Computed values

| crystal | symmetry | experiment | theory | remark | result |
|---|---|---|---|---|---|
| GdNb2B6 | P6_3/mmc, no. 194 | - | r²SCAN | - | maximum magnetic moment on an individual atom 6.90 μ_B; Js 0.90 T; magnitude of the spin polarisation of the Fermi-level density of states 4 %; min(E_non-FM) − EFM 0.0 meV per magnetic atom |
| ordered CrTa0.5Nb0.5O4 | P2, no. 3 | - | r²SCAN | - | maximum magnetic moment on an individual atom 2.41 μ_B; Js 0.00 T; min(E_non-FM) − EFM -3.1 meV per magnetic atom |
| ThCuSi | P63/mmc | - | r²SCAN | - | maximum magnetic moment on an individual atom 0.14 μ_B; Js 0.09 T; magnitude of the spin polarisation of the Fermi-level density of states 51 %; min(E_non-FM) − EFM 12 meV per magnetic atom |
| RbCrO2 | R-3m, no. 166 | - | r2SCAN+U | the magnetic order is undecided | maximum magnetic moment on an individual atom 2.53 μ_B; Js 0.67 T; min(E_non-FM) − EFM -0.2 meV per magnetic atom |
| Ti2Te3I | P-3m1, no. 164 | - | r2SCAN+rVV10 | - | maximum magnetic moment on an individual atom 0.62 μ_B; Js 0.07 T; magnitude of the spin polarisation of the Fermi-level density of states 79 %; min(E_non-FM) − EFM 3 meV per magnetic atom |
| V3PdC | Pm-3m, no. 221 | - | r²SCAN | - | maximum magnetic moment on an individual atom 0.78 μ_B; Js 0.00 T; magnitude of the spin polarisation of the Fermi-level density of states 0.0 %; min(E_non-FM) − EFM -7 meV per magnetic atom |
| Ca2Hg2FeO5 | R-3m, no. 166 | - | r2SCAN+U | - | maximum magnetic moment on an individual atom 3.70 μ_B; Js 0.00 T |
| tulameenite (FePt2Cu) | - | - | r²SCAN | - | maximum magnetic moment on an individual atom 3.50 μ_B; Js 0.00 T; magnitude of the spin polarisation of the Fermi-level density of states 0.0 %; min(E_non-FM) − EFM -142 meV per magnetic atom |
| ZrNbF6 | Fm-3m, no. 225 | - | PBE | - | maximum magnetic moment on an individual atom 1.41 μ_B; Js 0.00 T; min(E_non-FM) − EFM -33 meV per magnetic atom |
| MnTlAs | P4/nmm, no. 129 | - | r²SCAN | - | maximum magnetic moment on an individual atom 3.89 μ_B; Js 0.00 T; magnitude of the spin polarisation of the Fermi-level density of states 0.0 %; min(E_non-FM) − EFM -362.1 meV per magnetic atom |
| K2IrBr2F4 | C2/m, no. 12 | - | r²SCAN | the magnetic order is undecided | maximum magnetic moment on an individual atom 0.53 μ_B; Js 0.06 T; min(E_non-FM) − EFM 0.0 meV per magnetic atom |
| ScICl | C2/m, no. 12 | - | r2SCAN+rVV10 | - | maximum magnetic moment on an individual atom 0.54 μ_B; Js 0.00 T; min(E_non-FM) − EFM -2 meV per magnetic atom |
| FeNbO4 | C2/m, no. 12 | - | r2SCAN+U | - | maximum magnetic moment on an individual atom 3.93 μ_B; Js 0.00 T; min(E_non-FM) − EFM -86 meV per magnetic atom |
| Cs3Gd2Cl9 | P-3m1, no. 164 | - | r2SCAN+rVV10 | the magnetic order is undecided | maximum magnetic moment on an individual atom 6.93 μ_B; Js 0.00 T; min(E_non-FM) − EFM 0.0 meV per magnetic atom |
| Cr2S3 | Pbcn, no. 60 | Cr2S3 (hexagonal): ordered moment 2.1 μB (for Cr, neutron diffraction) | r²SCAN | - | maximum magnetic moment on an individual atom 2.79 μ_B; Js 0.84 T; min(E_non-FM) − EFM 33.3 meV per magnetic atom |
| LuMoF5 | P4/m, no. 83 | - | r2SCAN+U | - | maximum magnetic moment on an individual atom 2.15 μ_B; Js 0.00 T; min(E_non-FM) − EFM -40 meV per magnetic atom |
| Rb2Fe3Si2O9 | P-3m1, no. 164 | - | r²SCAN | the magnetic order is undecided | maximum magnetic moment on an individual atom 3.64 μ_B; min(E_non-FM) − EFM -55 meV per magnetic atom |
| Y2Os2Al2B | I4/mmm, no. 139 | - | r²SCAN | - | maximum magnetic moment on an individual atom 0.08 μ_B; Js 0.06 T; magnitude of the spin polarisation of the Fermi-level density of states 20 %; min(E_non-FM) − EFM 23 meV per magnetic atom |
| TlLa2CuO6 | R-3, no. 148 | - | r²SCAN | - | maximum magnetic moment on an individual atom 0.95 μ_B; Js 0.00 T; min(E_non-FM) − EFM -57.5 meV per magnetic atom |
| ScFe2Co | R-3m | - | r²SCAN | - | maximum magnetic moment on an individual atom 2.70 μ_B; Js 1.21 T; magnitude of the spin polarisation of the Fermi-level density of states 18 %; min(E_non-FM) − EFM 86 meV per magnetic atom |
| LuTiSn | I4/mmm, no. 139 | - | r²SCAN | - | maximum magnetic moment on an individual atom 1.14 μ_B; Js 0.30 T; magnitude of the spin polarisation of the Fermi-level density of states 54 %; min(E_non-FM) − EFM 42 meV per magnetic atom |
| Rb4NiO3 | Cc, no. 9 | - | r²SCAN | - | maximum magnetic moment on an individual atom 1.40 μ_B; Js 0.13 T; min(E_non-FM) − EFM 0.0 meV per magnetic atom |
| CeNiSn | Pnma, no. 62 | - | r²SCAN | - | maximum magnetic moment on an individual atom 0.87 μ_B; Js 0.00 T; magnitude of the spin polarisation of the Fermi-level density of states 0.0 %; min(E_non-FM) − EFM -1 meV per magnetic atom |
| BiMnO3 | Cc, no. 9 | BiMnO3 (monoclinic perovskite, C2): ordered moment 3.2 μB (for Mn, 20 K, neutron powder diffraction); BiMnO3 (phase not stated): saturation moment per atom 0.72 μB (polycrystal, bulk) | r2SCAN+U | - | maximum magnetic moment on an individual atom 3.45 μ_B; Js 0.75 T; magnitude of the spin polarisation of the Fermi-level density of states 100 %; min(E_non-FM) − EFM 20 meV per magnetic atom |